Cd₅Cu₄Mn (space group P4/mmm) by PET-OMat-S (machine-learned potential) -> frequency of the lowest Γ-point optical mode (negative values denote imaginary frequencies) 48.17 cm^-1
SnSi₃O₈ (space group C2) by HSE06@PBE -> calculated Eg 5.43 eV
NiAgCu5 (space group R3m), -1% biaxial strain in the (0001) plane by DFT (r2SCAN) -> a 2.573 Å, unit cell dimension c 44.16 Å, density ρ 9.531 g/cc, average nearest-neighbour interatomic distance 2.514 Å, minimum first-shell distance around Ni 2.472 Å, maximum distance from Ni to its first-shell neighbors 2.715 Å
Pd₃Co₃Fe (space group Imm2), at p = 12 GPa by DFT (PBEsol) -> electronic DOS in a window of about ±0.2 eV centered on the Fermi energy 0.803 states/eV per atom, spin polarization near the Fermi level -64.28 %, largest atomic spin magnetic moment 2.733 μB
CrCs₄GeBr₁₂ (space group R3̄m), -3% [0001] uniaxial strain by N12 -> electronic DOS in a window of about ±0.4 eV centered on the Fermi energy 0.839 states/eV per atom, spin polarization near the Fermi level 27.35 %, largest atomic spin magnetic moment 2.258 μB
AgNiAl2 (space group Pmma) by DFT (r2SCAN) -> density ρ 6.427 g/cc, average nearest-neighbour interatomic distance 2.523 Å, a 4.207 Å, unit-cell parameter b 2.773 Å, unit cell dimension c 9.769 Å, average distance from the Ag site to its 14 nearest neighbors 2.998 Å
AlCuTi₂ (space group Pmmm), at p = 8 GPa by DFT (r2SCAN) -> a 2.811 Å, unit-cell parameter b 3.882 Å, unit cell dimension c 10.40 Å, density ρ 5.450 g/cc, average nearest-neighbour interatomic distance 2.538 Å, minimum first-shell distance around Ti 2.465 Å
Li₂Pt₃Ti (space group Cmmm) by DFT (PBEsol) -> E_f -0.75 eV/atom